Computed values

compound & symmetry & system & functional & remark & result \\
\hline
RuCoIr$_2$Si$_8$ (ruthenium cobalt iridium silicide) & Cmmm, #65 & - & DFT-PBEsol & - & formation energy -0.49 eV/atom \\
Mo$_4$SSe$_3$Te$_4$ & P3m1, #156 & neutral Mo$_{\mathrm{Se}}$ defect (site 3 of 3), 48-atom supercell, elemental reference states & DFT-PBEsol & doubtful: it includes the strain energy of another functional's geometry & formation energy 5.22 eV \\
CuPt-ordered In$_{0.5}$Ga$_{0.5}$Sb & - & (11$\bar{2}$0) face, 4.5-Å-thick slab & DFT (LDA) & doubtful: it includes the strain energy of another functional's geometry & surface energy 0.49 J/m2 \\
Co-Ni compound CoNi & R$\bar{3}$m, #166 & (11$\bar{2}$0) face, 7.3-Å-thick slab & DFT (LDA) & doubtful & spin polarisation near the Fermi level -72.87 % \\
copper monoxide & P4$_2$/mmc, #131 & - & DFT-r2SCAN & - & density of states within about 0.2 eV of the Fermi level 0.552 states/eV per atom; mean Fermi velocity 2.971 10⁵ m/s \\
Zr3Ga2 & P4/mbm & (100) surface, 11.0 Å film & DFT-PBE & - & mean distance to the nearest neighbour 2.745 Å; distance between the film's outermost nuclei 9.594 Å; shortest distance between two atoms 2.612 Å \\
Nb$_2$Pt$_2$SSe$_7$ & Pm, #6 & - & PBE+D3(BJ) & - & volume 20.3 Å³/atom \\
Mg$_4$HfTiO$_8$ (magnesium hafnium titanium oxide) & C2/m, #12 & neutral H$_{\mathrm{i}}$ defect, 28-atom supercell, elemental reference states & r2SCAN+D3(BJ)-ATM & doubtful: it includes the strain energy of another functional's geometry & formation energy 1.12 eV \\